Compound	System	Functional	Remark	Segregation energy from a substitutional site in bulk Mo (negative if bound) [eV]
Y at the Σ13 (431)[-111] symmetric tilt grain boundary in bcc Mo	substituting for Mo 1.7 Å from the boundary plane, one solute atom per 1.01 nm²	r²SCAN	this method missed its lab check	-0.45